{"formula": "an As vacancy near the interface of Al2O3 on Ga-terminated GaAs(001)", "case": "1.7 Å into the GaAs from interface 1, the upper cation-terminated (001) face of GaAs against Al2O3, at a site bonded to 4 Ga", "xc": "TASK", "remark": "one site in one model; the defect moves or rebonds away from this site; includes a wider rearrangement of the stack; not converged with the cell's size; the same calculation in HSE06 missed its lab check", "(-1/-3) charge transition level above the VBM of GaAs [eV]": 0.76}